Task: estimate the HSE06+D3 result for BClBrI [#11].
Answer: calculated bandgap energy 4.54 eV